Compound, System, Theory, Remark, Result
surface reaction PF2O_ads → PF2_ads + O_ads on single-crystal Rh(100), -, harmonic transition-state theory on rev-vdW-DF2, this method missed its lab check on barriers, "log10 of the forward rate constant in s⁻¹ at 200 °C 0.1; log10 of the forward rate constant in s⁻¹ at 300 °C 2.4; log10 of the forward rate constant in s⁻¹ at 400 °C 4.0; log10(k_rev/s⁻¹) at 300 °C, per site at unit coverages 4.2"
reaction NiCp(NO)* + H* → Ni(NO)* + CpH* on Al-terminated Ni2Al3(10-11), -, harmonic transition-state theory on RPBE//rev-vdW-DF2, "probably too high; only an estimate, as no saddle converged", "log10 of the forward rate constant in s⁻¹ at 200 °C, per site at unit coverages -10.2; log10 of the forward rate constant in s⁻¹ at 300 °C, per site at unit coverages -5.9; log10 of the forward rate constant in s⁻¹ at 400 °C, per site at unit coverages -2.9"
cyclo[C(CHCH)CHCHCHCH]* → cyclo[C(CHC)CHCHCHCH]* + H* on Al/Ru-terminated RuAl(110), -, harmonic transition-state theory on RPBE//rev-vdW-DF2, -, "log10 of the forward rate constant in s⁻¹ at 200 °C 7.6; log10 of the forward rate constant in s⁻¹ at 300 °C 8.6; log10 of the forward rate constant in s⁻¹ at 400 °C 9.3; log10(k_rev/s⁻¹) at 300 °C, per site at unit coverages 7.0"
"Ni(PF3)4* → Ni(PF3)3* + PF3* on the (111) face of NiSi, Ni/Si-terminated, with 3.9 I nm⁻² preadsorbed", lateral cell area: 1.54 nm², harmonic transition-state theory on r2SCAN+rVV10//rev-vdW-DF2, "the same calculation in rev-vdW-DF2 missed its lab check on clean surfaces' barriers; may be too fast, as any rise to the separated fragments isn't counted", "log10 of the forward rate constant in s⁻¹ at 200 °C -0.1; log10 of the forward rate constant in s⁻¹ at 300 °C 2.4; log10 of the forward rate constant in s⁻¹ at 400 °C 4.2; log10 of the reactive sticking coefficient at 300 °C, neglecting site blocking by the layer -9.2"
dissociation of adsorbed (CH3)3CNH2 into adsorbed CH3C(CH2)(CH3)NH2 and H on CH2CHCH2-precovered Ir(111) (2.9 CH2CHCH2 per nm²), lateral cell area: 1.03 nm², harmonic transition-state theory on optB88-vdW//rev-vdW-DF2, "the same calculation in rev-vdW-DF2 missed its lab check on clean surfaces' barriers; may be too fast, as any rise to the separated fragments isn't counted", log10 of the forward rate constant in s⁻¹ at 200 °C 4.5; log10 of the forward rate constant in s⁻¹ at 300 °C 5.9; log10 of the forward rate constant in s⁻¹ at 400 °C 6.9
elementary step HCOOH* → COOH* + H* on the Ru(0001) surface precovered by 1.3 chd nm⁻², "1.59 nm² cell, chd: 1,3-cyclohexadiene", harmonic transition-state theory on RPBE//rev-vdW-DF2, the search may have missed a lower arrangement of the layer, "log10 of the forward rate constant in s⁻¹ at 200 °C 8.9; log10 of the forward rate constant in s⁻¹ at 300 °C 9.5; log10 of the forward rate constant in s⁻¹ at 400 °C 10.0; log10(k_rev/s⁻¹) at 300 °C, per site at unit coverages 4.3"
"N(CH3)2* → CH3NCH2* + H* on C-precovered, Al-terminated Al3Ti(110) (11.4 C/nm²)", lateral cell area: 1.4 nm², harmonic transition-state theory on rev-vdW-DF2, "this method missed its lab check on clean surfaces' barriers; the surface itself rearranges; an adsorbed state may be short-lived; the barrier may be too high, as the path starts above the reactants' lowest state; may include a further rebuilding of the surface", log10 of the forward rate constant in s⁻¹ at 200 °C 1.6; log10 of the forward rate constant in s⁻¹ at 300 °C 3.7; log10 of the forward rate constant in s⁻¹ at 400 °C 5.1
the reaction MoI4* → MoI3* + I* on Mo(110) precovered with 10.7 H per nm², 1.12 nm² cell, harmonic transition-state theory on optB88-vdW//rev-vdW-DF2, "the same calculation in rev-vdW-DF2 missed its lab check on clean surfaces' barriers; it may split as it lands; the barrier may be too high, as the path starts above the reactants' lowest state; may be too fast, as any rise to the separated fragments isn't counted", log10 of the forward rate constant in s⁻¹ at 200 °C 3.8; log10 of the forward rate constant in s⁻¹ at 300 °C 5.3; log10 of the forward rate constant in s⁻¹ at 400 °C 6.3
SiFI3(ads) → SiFI2(ads) + I(ads) on tetragonal MoSi2(110) (Mo/Si termination), -, harmonic transition-state theory on optB88-vdW//rev-vdW-DF2, the same calculation in rev-vdW-DF2 missed its lab check on barriers; it probably has a faster way to split, "log10 of the forward rate constant in s⁻¹ at 200 °C 9.4; log10 of the forward rate constant in s⁻¹ at 300 °C 10.0; log10 of the forward rate constant in s⁻¹ at 400 °C 10.4; log10(k_rev/s⁻¹) at 300 °C, per site at unit coverages 3.8; reactive sticking coefficient at 300 °C (log10) 0.0"
elementary step *Hf(NH)Br4 → *Hf(HBr)NBr3 on the Hf/N-terminated (100) surface of HfN, -, harmonic transition-state theory on RPBE//rev-vdW-DF2, no saddle was found on the path, log10 of the forward rate constant in s⁻¹ at 200 °C -9.0; log10 of the forward rate constant in s⁻¹ at 300 °C -4.9; log10 of the forward rate constant in s⁻¹ at 400 °C -2.0
reaction Ti(N(CH3)2)2Cl2* + H* → Ti(N(CH3)2)Cl2* + HN(CH3)2* on Si-terminated C54-TiSi2(111) precovered with 13.9 H per nm², lateral cell area: 1.36 nm², harmonic transition-state theory on r2SCAN+rVV10//rev-vdW-DF2, "the same calculation in rev-vdW-DF2 missed its lab check on clean surfaces' barriers; the surface itself rearranges; the layer rearranges into a higher form than its reference, and a lower one may exist; may include a further rebuilding of the surface; the barrier may be too low, as DFT didn't follow the whole path; DFT didn't follow the whole path; may be too fast, as any rise to the separated fragments isn't counted", "log10 of the forward rate constant in s⁻¹ at 200 °C, per site at unit coverages -2.9; log10 of the forward rate constant in s⁻¹ at 300 °C, per site at unit coverages -0.3; log10 of the forward rate constant in s⁻¹ at 400 °C, per site at unit coverages 1.5"
reaction Ni(EtCp)* → Ni* + (EtCp)* on Al-terminated NiAl(100), -, harmonic transition-state theory on r2SCAN+rVV10//rev-vdW-DF2, the same calculation in rev-vdW-DF2 missed its lab check on barriers, "log10 of the forward rate constant in s⁻¹ at 200 °C -5.6; log10 of the forward rate constant in s⁻¹ at 300 °C -2.5; log10 of the forward rate constant in s⁻¹ at 400 °C -0.4; log10(k_rev/s⁻¹) at 300 °C, per site at unit coverages -0.1"